First-principles data

Q: What does r²SCAN give for TaNiP (P-62m, #189)?
A: The compression modulus is 235 GPa.